{"compound": "methylated amorphous SiO₂ with 2.8 Si-CH₃/nm² and 1.4 OH/nm² (model of SiOCH)", "system": "reaction O-H* + Ta(NtBu)(NMe2)3 → O-Ta(NHtBu)(NMe2)3* (Ta(NtBu)(NMe2)3 = (tert-butylimido)tris(dimethylamido)tantalum) at a full inhibitor layer of (dimethylamino)trimethylsilane (bound by SiMe3(NMe2) + H* → SiC3H9* + C2H7N; 0.7 per nm²), 1.45 nm² cell, gas at 10 Pa", "method": "transition-state theory on ωB97M-V//r2SCAN+rVV10", "remark": "not checked against measurements; one patch of a glass that a learned potential made; the slab may have a lower form; with estimated vibrations", "log10 of the rate constant from the adsorbed state in s⁻¹ at 250 °C": 2.9}